crystal	space group	system	functional	result
(121) intermetallic Cu3Ag2 surface	P4/m	-	r²SCAN	r2SCAN molecular adsorption energy of H2O -0.32 eV
lead titanium oxide (PbTi3O7)	P2_1/m	-	r²SCAN+rVV10	acceptor ionisation energy in the hydrogen-like model 41.0 meV; a_B* of a hydrogen-like acceptor 3.9 angstrom; static relative permittivity ε_r screening a point charge 44.8
PrB12	Fm-3m	(311) surface	r²SCAN	γ_surf 2.50 J m⁻²
ZnNiAl4O8	F-43m	-	r²SCAN+U	elastic shear modulus 82 GPa; elastic modulus (E) 219 GPa